First-principles data

orthorhombic ZnGa2SnN4 (Pmm2), Sn-site Pb (Pb_Sn), site fraction 1/4 by MS1 (remark: doubtful: it includes the strain energy of another functional's geometry) → substitutional energy 1.88 eV
Ti4Mo3, (10-11) thin film, around 11 Å thick, {433} surface in the parent cubic setting, substitutional Hf on the outermost Ti sites by HSE06 → calculated bandgap energy 0.00 eV
tetragonal Sr2Ir4InGe3 (P-4m2), neutral Ir monovacancy (V_Ir) (site 1 of 3), 30 atoms per supercell, pure elements as reference by r²SCAN → E_form 1.39 eV
Mg3ZnSe4 (P-43m), Sb substituting for Se, 1 in 16 by r²SCAN+D3(BJ)-ATM (remark: doubtful: it includes the strain energy of another functional's geometry) → substitutional energy 3.57 eV
NaGaAs (C2/m), neutral Ga vacancy, 36-atom cell by GGA-PBEsol (remark: doubtful) → total magnetization of the cell 0.165 μ_B, largest atomic spin magnetic moment 0.031 μ_B
monoclinic Pt3Ni5 (C2/m), Ni-site Fe (Fe_Ni) (next to 9 Ni and 3 Pt), site fraction 1/15 by r²SCAN → DOS within ~0.4 eV of E_F 0.895 states/eV per atom, spin polarization near the Fermi level -55.75 %, total magnetization of the cell 17.25 μ_B, largest atomic spin magnetic moment 3.288 μ_B
monoclinic Ca2Y3S6 (C2/m), neutral antisite Ca on the Y sublattice (Ca_Y) (site 1 of 2), 33 atoms per supercell, pure elements as reference by SG4 (remark: doubtful: it includes the strain energy of another functional's geometry) → E_form 0.10 eV
L12 AuCu3 (Pm-3m), Ag substituting for Cu, 1 in 24 by HSE06 → substitutional energy 0.30 eV
monoclinic Ge3SiC4 (Pm), neutral antisite C on the Ge sublattice (C_Ge) (1-fold site), 32-atom host supercell by SOGGA → DOS within ~0.4 eV of E_F 0.230 states/eV per atom
orthorhombic Cu2ZnSiSe4 (Pmn21), Si-site Pb (Pb_Si), site fraction 1/4 by HSE06 (remark: doubtful) → calculated maximum gap around the Fermi energy 0.776 eV; vs measured: undoped Cu2ZnSiSe4 (orthorhombic, wurtzite-derived, Pmn21): band gap = 2.2 eV
rhombohedral Y3Zr3TaN8 (R-3m), neutral antisite Ta on the Zr sublattice (Ta_Zr), 30-atom host supercell by OFR2 → DOS within ~0.4 eV of E_F 0.200 states/eV per atom
triclinic Rb2AgAsS4 (P-1), S-site Se (Se_S) (site 3 of 4), site fraction 1/16 by PBEsol+D3(BJ) → calculated maximum gap around the Fermi energy 1.450 eV, calculated E_gap (HOMO-LUMO) 1.450 eV
monoclinic WGeAs (C2/m) by r²SCAN → lattice parameter a 9.227 Å, b-axis length 3.300 Å, lattice parameter c 7.686 Å, calculated density 10.88 g cm⁻³, mean nearest-neighbour distance 2.556 Å, β angle of the conventional unit cell 120.1 °
trigonal Yb2GdIn3 (P-3m1) by PET-OMat-S (machine-learned potential) → cell volume per atom 26.3 Å³/atom
monoclinic LaLu5N6 (C2/m) by GGA-PBEsol → bulk modulus 171 GPa
orthorhombic La2Pd3ZnSn4 (C222), Sn-site Sb (Sb_Sn) (site 1 of 3), site fraction 1/12 by HSE06 → substitutional energy 0.03 eV
triclinic Al3NPAs (P1) by r²SCAN → lattice parameter a 3.630 Å, b-axis length 5.984 Å, lattice parameter c 9.723 Å
MgCe2Si2 (P4/mbm), Li substituting for Mg, 1 in 6 by SevenNet-l3i5 (machine-learned potential) → substitutional energy 0.36 eV
orthorhombic In3AsS2 (Immm), neutral As monovacancy (V_As), 30-atom host supercell by optPBE-vdW → DOS within ~0.4 eV of E_F 0.258 states/eV per atom
tetragonal Ca5Zn4Ge (P4/mmm) by PET-OMat-S (machine-learned potential) (remark: without LO-TO splitting) → highest phonon wavenumber at q = 0 (without LO–TO splitting) 169 cm^-1
orthorhombic Sr2IrO3(100) surface (Immm), film 5.5 angstroms in thickness by BEEF-vdW → E_vac − E_F 3.65 eV
tetragonal YNi2Zn4 (P42/mnm) by GGA-PBEsol → lowest zone-center optical phonon frequency (negative if imaginary) 69.85 cm^-1
D019 MoCo3 (P63/mmc), Au substituting for Mo, 1 in 6 by GGA-PBEsol → substitutional energy 2.09 eV
tetragonal La5PSe4 (I4/mmm), neutral Se self-interstitial (Se_i), 30-atom host supercell by BEEF-vdW → DOS within ~0.4 eV of E_F 0.616 states/eV per atom